Calculated properties

[DFT (PBEsol)] Hf1 O3 Sr1 (space group C2/m) (remark: without LO-TO splitting): highest phonon wavenumber at q = 0 (without LO–TO splitting) = 650 cm⁻¹
[DFT (r2SCAN)] Al3 Pt1 Sn2 Y3 (space group P-62m), constrained to the Y3CoAl3Sn2 lattice: density of states N(E) averaged over approximately EF ± 0.2 eV = 0.447 states/eV per atom
[MACE-MPA-0 (machine-learned potential)] As1 Ba1 O6 Sr1 Y1 (space group F-43m) (remark: without LO-TO splitting): highest phonon wavenumber at q = 0 (without LO–TO splitting) = 713 cm⁻¹
[DFT (r2SCAN)] Fe1 Ni1 Pt2 (space group P4/mmm), +1% biaxial strain parallel to (001), zero out-of-plane strain: density of states N(E) averaged over approximately EF ± 0.2 eV = 0.584 states/eV per atom, average Fermi velocity = 4.294 10⁵ m/s, DOS spin polarization near EF = -53.59 %, largest local magnetic moment (spin contribution) = 3.517 μB, strain energy = 4.229 meV/atom, mean in-plane stress σ∥ (positive = tensile) = 4.890 GPa
[MACE-MPA-0 (machine-learned potential)] O3 Sn1 Zn1 (space group Pnma): formation energy = -1.64 eV per atom
[DFT (LDA)] Ba3 Ca1 (space group Cmmm) (remark: doubtful): average Fermi velocity = 2.718 10⁵ m/s
[PET-OMAD-S (machine-learned potential)] Hf2 N2 S1 (space group P-3m1) (remark: without LO-TO splitting): highest phonon wavenumber at q = 0 (without LO–TO splitting) = 617 cm⁻¹
[DFT (PBEsol)] Al2 As1 In2 P3 (space group P-4m2), uniaxial strain ε = -1.5% along [110]: strain energy = 1.085 meV/atom, uniaxial stress σ (positive in tension) = -0.972 GPa